DFT results

With r2SCAN+rVV10, we obtain for an isolated W adatom on W(110) with 0.25 ML of Pb substituted into the surface layer (remark: the added element's arrangement is assumed) a nearest W neighbor distance in the transition-state geometry of the most favorable hop of 2.24 angstrom, a vertical distance above the clean surface's outermost atom at the saddle of the minimum-barrier hop of 1.14 angstrom, a Bader charge at the saddle point for the most favorable hop of 0.05 e and an absolute Hirshfeld spin moment of the adatom at the saddle point of the easiest hop of 0.77 Bohr magnetons.